Task: estimate the PBE0-D3(BJ)/SMD//B3LYP-D4 result for aqueous Si-O scission with HF as the etching species (Si(OSiH3)(OH)F-OSiH3 cluster for SiO2) (3 additional explicit water molecules, 1 M etchant, associative mechanism) (remark: this method missed its lab check; the change with temperature is unreliable).
Answer: log10 of the Eyring rate per bond in s⁻¹ (80 °C, 1 mol/L of etchant) 4.1

Q: What does DLPNO-CCSD(T)/CBS//B3LYP-D4 plus ωB97M-V/SMD solvation give for the aqueous cleavage of the Si-O bond of Si(CH=CH2)(OH)2-OSiH3 (a cluster model of a low-k film or a silane's monolayer) by F⁻ (3 additional explicit water molecules, 1 M etchant, associative mechanism) (remark: this method missed its lab check; the change with temperature is unreliable)?
A: The log10 of the Eyring rate per bond in s⁻¹ (80 °C, 1 mol/L of etchant) is 1.7.

Q: What does LC-ωPBE-D3(BJ)/SMD//B3LYP-D4 give for the Ge–H bond-breaking reaction between the OH⁻ anion and the Ge model cluster Ge(GeH3)3-H with water as solvent (3 extra explicit H2O, [etchant] = 1 M, direct route, no adduct) (remark: this method missed its lab check; the change with temperature is unreliable; rough, as its top isn't a saddle; ωB97M-V's barriers for Ge and SiGe are far above those from measured etch rates)?
A: The log10 of the Eyring rate per bond in s⁻¹ (80 °C, 1 mol/L of etchant) is -8.7.

Task: estimate the r²SCAN-D4/SMD//B3LYP-D4 result for the hydrolysis of the Ge-Ge bond in GeH2(OH)-GeH3 (a cluster model of germanium) in aqueous solution (microsolvated by 3 additional waters, in pure water, direct adduct-free channel) (remark: this method missed its lab check; the change with temperature is unreliable; ωB97M-V's barriers for Ge and SiGe are far above those from measured etch rates).
Answer: log10 of the Eyring rate per bond in s⁻¹ (80 °C, in pure water) -8.8 and log10 of the Eyring rate per bond in s⁻¹ (160 °C, in pure water) -6.2